Simulation summary

chalcopyrite CuInS$_2$ (space group I$\bar{4}$2d, no. 122) was studied in r2SCAN+rVV10, where its ρ equals 4.81 g cm⁻³, its E$_{hull}$ (compound itself excluded from the hull) equals -33 meV per atom and its cohesion energy equals 3.87 eV per atom. When it is measured, the density is 4.75 g/cm³ (chalcopyrite). Within DFT-PBEsol, delta-NW (space group P$\bar{6}$m2, no. 187) is found to have a ρ of 16.33 g cm⁻³, an E$_{hull}$ (compound itself excluded from the hull) of 267 meV per atom and an electronic density of states at the Fermi level N(E$_F$) of 0.49 per eV per atom. In experiments on it, the density is 15940 kg/m³ (hexagonal). Within r2SCAN+rVV10, orthorhombic CaO$_3$Ti is found to have a ρ of 4.09 g cm⁻³, an E$_{hull}$ (compound itself excluded from the hull) of -40 meV per atom and a cohesion energy of 6.64 eV per atom. Experimentally, it has a density of 4.1 g/cm³ (orthorhombic). As$_3$Ba$_3$NbO (space group Pnma, no. 62) was studied in r2SCAN+rVV10, where its ρ equals 4.89 g cm⁻³, its E$_{hull}$ (compound itself excluded from the hull) equals -48 meV per atom and its cohesion energy equals 4.88 eV per atom. AsC$_2$Ti$_3$ (space group P6$_3$/mmc, no. 194) was studied in DFT (r2SCAN), where its ρ equals 5.51 g cm⁻³, its E$_{hull}$ (compound itself excluded from the hull) equals -5 meV per atom, its cohesion energy equals 6.37 eV per atom and its electronic density of states at the Fermi level N(E$_F$) equals 0.57 per eV per atom. the Mg-Rh-Al compound Mg$_2$Rh$_3$Al (space group P$\bar{3}$m1, no. 164) was studied in DFT (r2SCAN), where its ρ equals 7.56 g cm⁻³, its E$_{hull}$ (compound itself excluded from the hull) equals 1 meV per atom, its cohesion energy equals 4.64 eV per atom and its electronic density of states at the Fermi level N(E$_F$) equals 0.36 per eV per atom. Within DFT (r2SCAN), Sc2OsIr (space group Fm-3m) is found to have a ρ of 11.92 g cm⁻³, an E$_{hull}$ (compound itself excluded from the hull) of 15 meV per atom, a cohesion energy of 6.60 eV per atom and an electronic density of states at the Fermi level N(E$_F$) of 0.47 per eV per atom. Ag2BeSnS4 (space group I-42m) was studied in DFT (r2SCAN), where its ρ equals 4.63 g cm⁻³, its E$_{hull}$ (compound itself excluded from the hull) equals 36 meV per atom and its cohesion energy equals 3.59 eV per atom. the Sr-Zn compound SrZn (space group Pnma, no. 62) was studied in r2SCAN+rVV10, where its ρ equals 4.12 g cm⁻³, its cohesion energy equals 2.00 eV per atom and its electronic density of states at the Fermi level N(E$_F$) equals 0.783 per eV per atom. Within DFT (r2SCAN), molybdenum manganese boride (MoMn$_3$B$_4$) (space group Pm, no. 6) is found to have a ρ of 6.97 g cm⁻³, an E$_{hull}$ (compound itself excluded from the hull) of 24 meV per atom, a cohesion energy of 5.47 eV per atom and an electronic density of states at the Fermi level N(E$_F$) of 0.24 per eV per atom. Within DFT (r2SCAN), EuYSi4N7 (space group P63mc) is found to have a ρ of 4.89 g cm⁻³, an E$_{hull}$ (compound itself excluded from the hull) of 6 meV per atom and a cohesion energy of 5.96 eV per atom. Within DFT (r2SCAN), Fe5Ir (space group Cmmm) is found to have a ρ of 10.55 g cm⁻³, an E$_{hull}$ (compound itself excluded from the hull) of 2 meV per atom, a cohesion energy of 5.19 eV per atom and an electronic density of states at the Fermi level N(E$_F$) of 0.47 per eV per atom. Within hybrid DFT (HSE06), ClDyO$_3$Ti (space group C2/m, no. 12) is found to have a ρ of 5.46 g cm⁻³ and an E$_{hull}$ (compound itself excluded from the hull) of -16 meV per atom. Cu3Nb2O8 (space group P-1) was studied in r2SCAN+U, where its ρ equals 5.59 g cm⁻³ and its E$_{hull}$ (compound itself excluded from the hull) equals 16 meV per atom. the Ti-W compound TiW$_5$ (space group Cmmm, no. 65) was studied in r2SCAN+D4, where its ρ equals 17.01 g cm⁻³, its E$_{hull}$ (compound itself excluded from the hull) equals 34 meV per atom and its electronic density of states at the Fermi level N(E$_F$) equals 0.50 per eV per atom. Within r2SCAN+rVV10, wittichenite-type Cu$_3$S$_3$Sb is found to have a ρ of 5.20 g cm⁻³, an E$_{hull}$ (compound itself excluded from the hull) of 43 meV per atom and a cohesion energy of 3.76 eV per atom. As measured, Cu3S3Sb (skinnerite, monoclinic, P21/c) has a density of 5.07 g/cm³ (single crystal). BaMg2(AsO4)2 (space group R-3) was studied in DFT (r2SCAN), where its ρ equals 4.55 g cm⁻³, its E$_{hull}$ (compound itself excluded from the hull) equals -21 meV per atom and its cohesion energy equals 4.96 eV per atom. Within r2SCAN+rVV10, cesium magnesium aluminum fluoride (CsMgAlF$_6$) (space group Imma, no. 74) is found to have a ρ of 3.96 g cm⁻³, an E$_{hull}$ (compound itself excluded from the hull) of -43 meV per atom and a cohesion energy of 5.10 eV per atom. the Co-Pt compound Co$_3$Pt$_8$ (space group C2/m, no. 12) was studied in DFT (r2SCAN), where its ρ equals 18.25 g cm⁻³, its E$_{hull}$ (compound itself excluded from the hull) equals 27 meV per atom, its cohesion energy equals 5.53 eV per atom and its electronic density of states at the Fermi level N(E$_F$) equals 0.75 per eV per atom. the Ca-Ni-In compound Ca$_2$Ni$_2$In (space group Cmmm, no. 65) was studied in DFT (r2SCAN), where its ρ equals 4.84 g cm⁻³, its E$_{hull}$ (compound itself excluded from the hull) equals 72 meV per atom, its cohesion energy equals 3.41 eV per atom and its electronic density of states at the Fermi level N(E$_F$) equals 0.62 per eV per atom. Within DFT (r2SCAN), vanadium tungsten carbide (VW$_2$C$_2$) (space group R$\bar{3}$m, no. 166) is found to have a ρ of 13.32 g cm⁻³, an E$_{hull}$ (compound itself excluded from the hull) of 121 meV per atom, a cohesion energy of 7.37 eV per atom and an electronic density of states at the Fermi level N(E$_F$) of 0.46 per eV per atom. Ba$_3$Nb$_6$O$_{26}$Si$_4$ (space group P$\bar{6}$2m, no. 189) was studied in DFT (r2SCAN), where its ρ equals 4.55 g cm⁻³, its E$_{hull}$ (compound itself excluded from the hull) equals -14 meV per atom and its cohesion energy equals 6.62 eV per atom. Within r2SCAN+rVV10, indium telluride (InTe$_3$) (space group Cmcm, no. 63) is found to have a ρ of 6.73 g cm⁻³, an E$_{hull}$ (compound itself excluded from the hull) of 79 meV per atom, a cohesion energy of 2.73 eV per atom and an electronic density of states at the Fermi level N(E$_F$) of 0.35 per eV per atom. lutetium magnesium germanide (Lu$_4$MgGe$_4$) (space group Pnma, no. 62) was studied in DFT (r2SCAN), where its ρ equals 8.90 g cm⁻³, its E$_{hull}$ (compound itself excluded from the hull) equals -3 meV per atom, its cohesion energy equals 4.67 eV per atom and its electronic density of states at the Fermi level N(E$_F$) equals 0.46 per eV per atom. Within r2SCAN+rVV10, copper manganese bromide (CuMn$_3$Br$_8$) (space group C2/m, no. 12) is found to have a ρ of 4.65 g cm⁻³, an E$_{hull}$ (compound itself excluded from the hull) of 21 meV per atom and a cohesion energy of 3.18 eV per atom. Within r2SCAN+rVV10, Bi4InTe7 (space group P-3m1) is found to have a ρ of 7.48 g cm⁻³, an E$_{hull}$ (compound itself excluded from the hull) of 17 meV per atom, a cohesion energy of 2.78 eV per atom and an electronic density of states at the Fermi level N(E$_F$) of 0.34 per eV per atom. the Hf-Mo-Mn compound HfMoMn (space group Imma, no. 74) was studied in DFT (r2SCAN), where its ρ equals 11.06 g cm⁻³, its E$_{hull}$ (compound itself excluded from the hull) equals 44 meV per atom, its cohesion energy equals 5.21 eV per atom and its electronic density of states at the Fermi level N(E$_F$) equals 0.61 per eV per atom. silver zinc manganese oxide (Ag$_2$ZnMnO$_4$) (space group P2/m, no. 10) was studied in r2SCAN+U, where its ρ equals 6.90 g cm⁻³ and its E$_{hull}$ (compound itself excluded from the hull) equals -20 meV per atom. Within DFT (r2SCAN), erbium ruthenium carbide (Er$_3$RuC$_4$) (space group Immm, no. 71) is found to have a ρ of 10.11 g cm⁻³, an E$_{hull}$ (compound itself excluded from the hull) of 20 meV per atom and an electronic density of states at the Fermi level N(E$_F$) of 0.39 per eV per atom. Within DFT (r2SCAN), tin oxide (SnO$_2$) (space group I$\bar{4}$2d, no. 122) is found to have a ρ of 3.72 g cm⁻³, an E$_{hull}$ (compound itself excluded from the hull) of 465 meV per atom and a cohesion energy of 4.38 eV per atom. Measurements on SnO2 (P42/mnm) find a cohesive energy of 1381.1 kJ/mol (standard enthalpy of atomisation at 298 K). Measurements on SnO2 (cassiterite (rutile type), P42/mnm) find a density of 6.8 g/cm³. Within r2SCAN+rVV10, AgCdF3 (space group R3c) is found to have a ρ of 6.34 g cm⁻³, an E$_{hull}$ (compound itself excluded from the hull) of 60 meV per atom and a cohesion energy of 3.36 eV per atom. calcium ferrite-type Al$_2$CaO$_4$ was studied in DFT (r2SCAN), where its ρ equals 4.00 g cm⁻³, its E$_{hull}$ (compound itself excluded from the hull) equals 32 meV per atom and its cohesion energy equals 6.24 eV per atom. In the lab, Al2CaO4 (P21/c) shows a density of 2.98 g/cm³ (printed as relative density).